Computed values

When Mo replacing Al in normal spinel MgAl₂O₄ is calculated with r2SCAN (remark: the spin is unsure), the Mo local moment for q = +1 (PAW sphere) is 1.72 Bohr magnetons, the Mo local moment for q = 0 (PAW sphere) is 2.54 Bohr magnetons and the Mo local moment for q = -1 (PAW sphere) is 1.71 Bohr magnetons. When Mo replacing As in monoclinic As₂Se₃ (space group P2₁/c, monoclinic) (4e Wyckoff site, 3 Se neighbours, mean distance 2.43 Å) is calculated with r²SCAN+rVV10 (remark: a lower state may be missing; the spin is unsure), the Mo local moment for q = +1 (PAW sphere) is 1.68 Bohr magnetons, the Mo local moment for q = 0 (PAW sphere) is 2.39 Bohr magnetons, the Mo local moment for q = -1 (PAW sphere) is 1.67 Bohr magnetons and the Mo local moment for q = -2 (PAW sphere) is 1.08 Bohr magnetons. When a Mo interstitial defect in zincblende ZnSe is calculated with r2SCAN (remark: the spin is unsure; a lower state may be missing), the Mo local moment for q = +1 (PAW sphere) is 0.82 Bohr magnetons.